DFT results

With HSE06, we obtain for an interfacial O-vacancy–NH complex at the amorphous Al2O3/β-Ga2O3(-201) interface (1.1 Å on the β-Ga2O3 side of interface 1) (remark: one site in one model; a metastable level; the passivant doesn't stay bonded at the defect; includes a wider rearrangement of the stack; this method missed its lab check) a (+2/+1) charge-state transition level above the valence-band edge of β-Ga2O3 of 2.22 eV and a (+1/0) charge-state transition level above the valence-band edge of β-Ga2O3 of 1.07 eV.
Calculations on an O vacancy near the interface of amorphous SiO2 on β-Ga2O3(010) (5.8 Å into the amorphous SiO2 from interface 1, at a site bonded to 2 Si) with r2SCAN (remark: one site in one model; includes a wider rearrangement of the stack; not converged with the cell's size; the same calculation in HSE06 missed its lab check) yield a (+2/0) charge-state transition level above the valence-band edge of β-Ga2O3 of 1.62 eV.